BiNiZr (Cmcm), nanosheet, 2-layer stack | HSE06+D3(BJ) | work function 4.3 eV